Computed values

Calculations on the band of the Si-O stretch of OH bonded to Si (the lower in wavenumber of 2 such; 3 modes per cell) at the reacting site before the step O-H* + HfCl4 → O-HfCl3* + HCl on α-quartz SiO2(10-10), vicinal silanol density 7.6 nm⁻² (1.3 nm² cell) with r2SCAN+rVV10 (remark: such values missed their lab check in r2SCAN+rVV10) yield a harmonic wavenumber (intensity-weighted mean) of 906 cm-1 and a harmonic wavenumber with D in place of H of 901 cm-1.